Q: What does HSE06 give for a substitutional Zr impurity at the Al site paired with a substitutional Zr impurity at the Al site (Zr_Al–Zr_Al) in corundum (aluminum(III) oxide) (in its lowest form at each charge) (remark: the supercell may bias an open shell's anisotropy; not checked against measurements)?
A: The lowest of the three principal elastic dipole components, charge -1, Fermi level pinned to the VBM (positive = lattice dilation) is 31.3 eV, the middle eigenvalue of the elastic dipole tensor, charge state -1, E_F at the valence band maximum (positive for lattice expansion) is 42.5 eV and the highest elastic dipole principal value for the defect with charge -1, Fermi level at the top of the valence band (expansion positive) is 53.6 eV.

Task: estimate the HSE06 result for a substitutional Cl impurity at the S site paired with a substitutional Na impurity at the Zn site (Cl_S–Na_Zn) in zinc-blende ZnS (space group F-43m) (in its lowest form at each charge) (remark: not checked against measurements).
Answer: lowest eigenvalue of the elastic dipole tensor in charge state 0 (positive for lattice expansion) 7.2 eV, middle principal value of the elastic dipole tensor P_ij at q = 0 (positive = expands the crystal) 7.5 eV and maximum eigenvalue of the elastic dipole tensor P_ij for q = 0 (positive = expansive) 7.5 eV

Task: estimate the DD-r²SCAN result for a substitutional Ag impurity at the Zn site (Ag_Zn) in B4 zinc monoxide (in its lowest form at each charge) (remark: not checked against measurements).
Answer: lowest eigenvalue of the elastic dipole tensor in charge state 0 (positive for lattice expansion) 4.7 eV, middle principal value of the elastic dipole tensor P_ij at q = 0 (positive = expands the crystal) 7.9 eV and maximum eigenvalue of the elastic dipole tensor P_ij for q = 0 (positive = expansive) 7.9 eV

Task: estimate the DD-r²SCAN result for a substitutional Mg impurity at the B site (Mg_B) in c-boron nitride (in its lowest form at each charge) (remark: not checked against measurements).
Answer: lowest of the three principal elastic dipole components, charge +1, Fermi level pinned to the VBM (positive = lattice dilation) 23.4 eV, middle eigenvalue of the elastic dipole tensor, charge state +1, E_F at the valence band maximum (positive for lattice expansion) 24.5 eV and highest elastic dipole principal value for the defect with charge +1, Fermi level at the top of the valence band (expansion positive) 28.5 eV

Q: What does r2SCAN give for a substitutional Mn impurity at the Ga site paired with the N vacancy (Mn_Ga–V_N) in hexagonal gallium mononitride (in its lowest form at each charge) (remark: not checked against measurements)?
A: The lowest of the three principal elastic dipole components, charge +1, Fermi level pinned to the VBM (positive = lattice dilation) is -8.6 eV, the middle eigenvalue of the elastic dipole tensor, charge state +1, E_F at the valence band maximum (positive for lattice expansion) is 2.1 eV and the highest elastic dipole principal value for the defect with charge +1, Fermi level at the top of the valence band (expansion positive) is 2.7 eV.

Q: What does r2SCAN give for a substitutional P impurity at the Si site paired with a Si-on-Hf antisite defect (P_Si–Si_Hf) in zircon-type hafnium(IV) silicate (in its lowest form at each charge) (remark: not checked against measurements)?
A: The lowest of the three principal elastic dipole components, charge -1, Fermi level pinned to the VBM (positive = lattice dilation) is 6.1 eV, the middle eigenvalue of the elastic dipole tensor, charge state -1, E_F at the valence band maximum (positive for lattice expansion) is 12.1 eV and the highest elastic dipole principal value for the defect with charge -1, Fermi level at the top of the valence band (expansion positive) is 14.1 eV.

Q: What does DD-r²SCAN give for a substitutional Ca impurity at the Hf site paired with a substitutional Ta impurity at the Hf site (Ca_Hf–Ta_Hf) in monoclinic hafnium(IV) oxide (in its lowest form at each charge) (remark: not checked against measurements)?
A: The lowest of the three principal elastic dipole components, charge -1, Fermi level pinned to the VBM (positive = lattice dilation) is 2.5 eV, the middle eigenvalue of the elastic dipole tensor, charge state -1, E_F at the valence band maximum (positive for lattice expansion) is 4.3 eV and the highest elastic dipole principal value for the defect with charge -1, Fermi level at the top of the valence band (expansion positive) is 9.9 eV.

Task: estimate the r2SCAN result for a substitutional Al impurity at the Hf site paired with a substitutional W impurity at the Hf site (Al_Hf–W_Hf) in hafnium zirconate (space group Pc) (an ordered alloy, in its lowest form at each charge) (remark: not checked against measurements).
Answer: lowest of the three principal elastic dipole components, charge +1, Fermi level pinned to the VBM (positive = lattice dilation) -16.4 eV, middle eigenvalue of the elastic dipole tensor, charge state +1, E_F at the valence band maximum (positive for lattice expansion) -14.0 eV and highest elastic dipole principal value for the defect with charge +1, Fermi level at the top of the valence band (expansion positive) 0.2 eV

Task: estimate the HSE06 result for a substitutional N impurity at the O site paired with a substitutional Ti impurity at the In site (N_O–Ti_In) in bixbyite diindium trioxide (in its lowest form at each charge) (remark: not checked against measurements).
Answer: lowest of the three principal elastic dipole components, charge +2, Fermi level pinned to the VBM (positive = lattice dilation) -6.2 eV, middle eigenvalue of the elastic dipole tensor, charge state +2, E_F at the valence band maximum (positive for lattice expansion) -2.5 eV and highest elastic dipole principal value for the defect with charge +2, Fermi level at the top of the valence band (expansion positive) 0.0 eV

Task: estimate the HSE06 result for the Be interstitial (Be_i) in rutile germanium(IV) oxide (space group P4_2/mnm) (in the lowest form on its migration path) (remark: not checked against measurements).
Answer: lowest of the three principal elastic dipole components, charge +2, Fermi level pinned to the VBM (positive = lattice dilation) 7.2 eV, middle eigenvalue of the elastic dipole tensor, charge state +2, E_F at the valence band maximum (positive for lattice expansion) 11.6 eV and highest elastic dipole principal value for the defect with charge +2, Fermi level at the top of the valence band (expansion positive) 11.6 eV

Q: What does r2SCAN give for a substitutional As impurity at the Si site paired with a substitutional C impurity at the O site (As_Si–C_O) in quartz (silicon(IV) oxide) (space group P3_221) (in its lowest form at each charge) (remark: not checked against measurements)?
A: The lowest of the three principal elastic dipole components, charge -1, Fermi level pinned to the VBM (positive = lattice dilation) is -2.7 eV, the middle eigenvalue of the elastic dipole tensor, charge state -1, E_F at the valence band maximum (positive for lattice expansion) is 7.6 eV and the highest elastic dipole principal value for the defect with charge -1, Fermi level at the top of the valence band (expansion positive) is 17.9 eV.

Q: What does HSE06 give for the Zr interstitial (Zr_i) in zinc-blende boron monoarsenide (in the lowest form on its migration path) (remark: not checked against measurements)?
A: The lowest eigenvalue of the elastic dipole tensor in charge state 0 (positive for lattice expansion) is 13.2 eV, the middle principal value of the elastic dipole tensor P_ij at q = 0 (positive = expands the crystal) is 13.2 eV and the maximum eigenvalue of the elastic dipole tensor P_ij for q = 0 (positive = expansive) is 51.6 eV.

Q: What does DD-r²SCAN give for a S substitutional paired with a S substitutional (S_Si–S_Si) in diamond cubic elemental silicon (in its lowest form at each charge)?
A: The lowest of the three principal elastic dipole components, charge +1, Fermi level pinned to the VBM (positive = lattice dilation) is -4.6 eV, the middle eigenvalue of the elastic dipole tensor, charge state +1, E_F at the valence band maximum (positive for lattice expansion) is -4.6 eV and the highest elastic dipole principal value for the defect with charge +1, Fermi level at the top of the valence band (expansion positive) is 8.9 eV.

Task: estimate the PBEsol result for a substitutional Zn impurity at the Ga site paired with the Ga vacancy (Zn_Ga–V_Ga) in zinc-blende gallium monophosphide (in the lowest form on its migration path) (remark: the pair may not be bound; a rival form or path lies close; not checked against measurements).
Answer: lowest of the three principal elastic dipole components, charge -4, Fermi level pinned to the VBM (positive = lattice dilation) -8.9 eV, middle eigenvalue of the elastic dipole tensor, charge state -4, E_F at the valence band maximum (positive for lattice expansion) -8.5 eV and highest elastic dipole principal value for the defect with charge -4, Fermi level at the top of the valence band (expansion positive) -8.3 eV

Q: What does HSE06 give for a Si-on-C antisite defect paired with the N interstitial (Si_C–N_i) in 4H-carborundum (in its lowest form at each charge) (remark: not checked against measurements)?
A: The lowest of the three principal elastic dipole components, charge +1, Fermi level pinned to the VBM (positive = lattice dilation) is 6.2 eV, the middle eigenvalue of the elastic dipole tensor, charge state +1, E_F at the valence band maximum (positive for lattice expansion) is 28.3 eV and the highest elastic dipole principal value for the defect with charge +1, Fermi level at the top of the valence band (expansion positive) is 42.9 eV.

Task: estimate the DD-r²SCAN result for Zr on Al's site next to Zr on Al's site in wurtzite AlN (space group P63mc) (in its lowest form at each charge) (remark: the spin is unsure; not checked against measurements).
Answer: lowest eigenvalue of the elastic dipole tensor in charge state 0 (positive for lattice expansion) 12.1 eV, middle principal value of the elastic dipole tensor P_ij at q = 0 (positive = expands the crystal) 32.6 eV and maximum eigenvalue of the elastic dipole tensor P_ij for q = 0 (positive = expansive) 33.3 eV